Simulation summary

1. NaLiS (space group P4/nmm): mBEEF atomic volume 17.0 Å³/atom
2. TaNbAs₂O₁₀ (space group #38), in the TaNbV₂O₁₀ lattice: DFT-r2SCAN nearest-neighbor distance averaged over all atoms 1.775 Å, avg. NN distance at the As site (5 neighbors) 1.777 Å
3. ZnSbO₂F (space group #11): DFT (LDA) atomic volume 12.6 Å³/atom
4. VB (space group #63), in the TiB lattice: DFT (LDA) DOS within ~0.2 eV of E_F 0.379 states/eV per atom, avg. Fermi velocity v_F 3.434 10⁵ m/s
5. Al₂B₃N₅ (space group #160), (0001) biaxial strain, ε = -1.5%: DFT-PBEsol atomic volume 7.5 Å³/atom
6. YHI2 (space group P63/mmc): r2SCAN+D3(BJ) CBM effective mass 0.77 m0
7. IrRh₅Co₄ (space group #65): DFT-r2SCAN (remark: not the ground state) magnetic moment per atom 1.37 μB per atom
8. Y₃Co₂Ga (space group #123), (001) biaxial strain, ε = -2.25%: DFT-r2SCAN cell length a 3.373 Å, cell parameter along the c axis 10.67 Å, volumetric mass density 6.214 g/cm³, nearest-neighbor distance averaged over all atoms 2.934 Å, shortest Y nearest-neighbour distance 2.890 Å, d_max from Y to its first coordination shell 3.382 Å
9. Ta₅Mo₃ (space group #123): MACE-MPA-0 (machine-learned potential) elastic modulus C44 50.37 GPa, Voigt-Reuss-Hill Poisson ratio ν_VRH 0.369, polycrystalline longitudinal elastic wave velocity v_l 4.906 km/s, transverse acoustic velocity v_T in polycrystalline form 2.232 km/s, Debye characteristic temperature from elastic data 290.4 K
10. B3 BeSe, under +3% shear between [001] and [110]: DFT (LDA) theoretical energy gap 2.39 eV; vs lab value: unstrained BeSe (F-43m): band gap 4.0 eV
11. Cu₃N (space group #221), uniaxial strain ε = +3% along [111]: DFT-HSE06 minimum optical phonon frequency ω_min at the Γ point (imaginary modes negative) 96.75 cm^-1
12. Hf2ZrRu3Fe3Si3 (space group Imm2): r2SCAN+rVV10 enthalpy of formation -0.55 eV atom⁻¹
13. LaAu₂Al (space group #166): DFT-HSE06 atomic volume 22.8 Å³/atom
14. Rb2LiAlF6 (space group P-3m1): DFT-HSE06 minimum optical phonon frequency ω_min at the Γ point (imaginary modes negative) 32.30 cm^-1
15. Rb₂PbSe₂O₈ (space group #166): DFT-PBEsol hole conductivity effective mass (directional harmonic mean) 2.771 m0, G_Hill 17.30 GPa, aggregate Young's modulus Y (VRH) 45.14 GPa, elastic modulus C11 62.15 GPa, elastic modulus C12 32.40 GPa
16. Fr2NaGaCl5F (space group I4mm), +5.4% shear strain between [110] and [001]: DFT-HSE06 theoretical lowest direct band-gap energy E_dir 4.414 eV